## hexagonal tantalum heminitride (P-31m), Ba substitutional on Ta (Ba_Ta), 1 in 18
BEEF-vdW results
density of states within about 0.4 eV of the Fermi energy: 0.374 states/eV per atom

## La5Ir2Sn (Fmmm)
r²SCAN+SOC results
density of states within about 0.4 eV of the Fermi energy: 0.879 states/eV per atom

## rhombohedral Ni3Cu3Al2 (R3m), neutral Al monovacancy (V_Al) (8-fold site), 32-atom cell
r²SCAN results
density of states within about 0.4 eV of the Fermi energy: 0.564 states/eV per atom

## monoclinic ScBiS2 (C2/c), (010) face, 9.1 Å film
AM05 results
density of states within about 0.4 eV of the Fermi energy: 0.239 states/eV per atom

## orthorhombic MnAl6, In substitutional on Mn (In_Mn), 1 in 4
HSE06 results
density of states within about 0.4 eV of the Fermi energy: 0.314 states/eV per atom

## tetragonal Hf4Rh3Zn (I4/mmm)
r²SCAN+SOC results
density of states within about 0.4 eV of the Fermi energy: 0.619 states/eV per atom

## tetragonal NiAl4 (I4/mmm), neutral Ni on the Al site (Ni_Al) (13-fold site), 45-atom cell
PBEsol results
density of states within about 0.4 eV of the Fermi energy: 0.391 states/eV per atom

## orthorhombic Ti2GaGe3 (Amm2)
PBEsol results
density of states within about 0.4 eV of the Fermi energy: 0.347 states/eV per atom

## trigonal Hf2TaNb3N6 (P3m1), neutral Hf monovacancy (V_Hf) (site 1 of 2), 48-atom cell
HSE06 results
density of states within about 0.4 eV of the Fermi energy: 0.196 states/eV per atom

## orthorhombic CoCuAl2 (Cmme)
TM results
density of states within about 0.4 eV of the Fermi energy: 0.164 states/eV per atom

## hexagonal SrPdSb (P6_3/mmc), Ag substitutional on Pd (Ag_Pd), 1 in 12
r²SCAN results
density of states within about 0.4 eV of the Fermi energy: 0.537 states/eV per atom

## Y2Cu7Al (P-4m2)
LDA results
density of states within about 0.4 eV of the Fermi energy: 0.524 states/eV per atom